rhombohedral Rh1 Ru1 in R-3m, O(i)^{×}, supercell size: 32 atoms, chemical potential limit: Ru-rich by DFT-PBE -> defect formation energy 1.56 eV
monoclinic Al1 As1 Ga1 Sb1 in Pm, Al(Sb)^{×} (site 2 of 2), 32-atom cell, μ_i = μ_i(pure element) by PBE+D3(BJ) (remark: doubtful: it includes the strain energy of another functional's geometry) -> defect formation energy 1.91 eV
8H-ZnS in P63mc, neutral Zn vacancy (site 2 of 4), 48-atom cell, S-rich by PET-OMat-S (machine-learned potential) -> defect formation energy 2.13 eV
orthorhombic ordered Hf0.5Ti0.5Si2 in Amm2, Ti(Si)^{×} (site 1 of 4), 30-atom cell, μ_i = μ_i(pure element) by DFT-PBEsol -> defect formation energy -0.13 eV
Sn2Ge3Se3Te2 in Cm, neutral Ge vacancy (site 1 of 3), 30-atom cell, from the pure elements by MACE-MPA-0 (machine-learned potential) -> defect formation energy 0.21 eV
cubic Pb1 Zn1 in Pm-3m, V(Zn)^{×}, supercell size: 32 atoms, chemical potential limit: Pb-rich by DFT-PBE -> defect formation energy -0.13 eV
SiGe2N4 in P21/m, neutral Ge vacancy (site 2 of 2), 28-atom cell, from the pure elements by DFT-PBEsol -> defect formation energy 9.58 eV
monoclinic ordered Ba0.5Sr0.5Al4 in C2/m, V(Al)^{×} (site 2 of 3), 30-atom cell, μ_i = μ_i(pure element) by DFT-PBE -> defect formation energy 1.20 eV